Computed values

Compound  Symmetry  System  Functional  Remark  Result  observed
Hf2Zr2Se3STe4  -  sheet  PBEsol  -  mean distance to the nearest neighbour 2.679 Å; height between the outermost atoms 3.720 Å; lattice constant a 7.574 Å; lattice constant b 13.08 Å; mean distance from Se to its 3 nearest neighbours 2.674 Å; mean distance from S to its 3 nearest neighbours 2.534 Å  -
MgGaAlO4  Imma  neutral Al-on-Ga antisite, 28-atom cell  PBE+D4  -  computed widest gap near the Fermi level 4.122 eV; computed gap between filled and empty levels 4.122 eV  -
PdNiSi2  Pmn21  (010) slab, 10.7 Å thick film  PBE  -  surface energy 1.71 J/m2  -
C15 Pt2Y  -  neutral interstitial nitrogen (N_i), 24-atom cell, Y-rich growth conditions  MACE-MPA-0 (machine-learned potential)  -  formation energy 1.02 eV  -
orthorhombic NaTaO3  Pnma  -  HSE06  -  computed smallest direct gap 4.093 eV  band gap = 4.0 eV (perovskite, powder, solid-state synthesis at 850 °C)
NbCoSn  I-4m2  iron at the cobalt position (FeCo), biaxial ε∥ = -1.5% on (001), doping level 1/8  WC  doubtful: it includes the strain energy of another functional's geometry  substitution energy 0.98 eV  -
LaNiBN  P4/nmm  (001) slab, 7.5 Å thick film  RPBE  -  density of states within about 0.2 eV of the Fermi level 0.624 states/eV per atom  -
CaCl2  R-3m  selenium at the chlorine position (SeCl), 1 out of 32  HSE03  -  computed widest gap near the Fermi level 4.086 eV; computed gap between filled and empty levels 1.238 eV; net spin moment of the cell 1 μB; largest spin moment on one atom 0.509 μB  undoped CaCl2 (Pnnm): band gap = 10.5 eV (single crystal, XPS and quantum yield)
TiNbO4  P-421m  -  LDA  -  lattice constant a 4.671 Å; lattice constant c 5.907 Å; density 5.276 g/cm³; mean distance to the nearest neighbour 1.967 Å; shortest distance between two atoms 1.955 Å  -
ZrTiS4  P21/m  (010) surface, 7.3 Å film  r2SCAN  doubtful: it includes the strain energy of another functional's geometry  surface energy 0.61 J/m2  -
KCuNb2O6  R32  neutral vacant oxygen site (VO) (3-fold site), simulation box of 40 atoms  PBE  -  mean outward shift of the defect site's first shell of neighbours -0.232 Å; largest shift of a host atom 0.832 Å  -
W2Mo  Fmmm  -  PBEsol  -  lattice constant a 3.143 Å; lattice constant b 4.449 Å; lattice constant c 13.35 Å; density 16.50 g/cm³; mean distance to the nearest neighbour 2.719 Å; shortest distance between two atoms 2.719 Å  -
In2GaAsSb2  P3m1  (11-20) slab, 6.6 Å thick film  r2SCAN  -  ionization potential 4.91 eV  -
ThRhAl  P-62m  (10-10) slab, 18.4 Å thick film  PBEsol  -  density of states within about 0.2 eV of the Fermi level 0.704 states/eV per atom  -
InAlPAs  R3m  (11-20) slab, 16.3 Å thick film  PBEsol  -  electron affinity 4.16 eV  -
rutile TiO2  -  antimony at the titanium position (SbTi), 1 out of 8  PBE0  -  computed gap between filled and empty levels 0.000 eV  -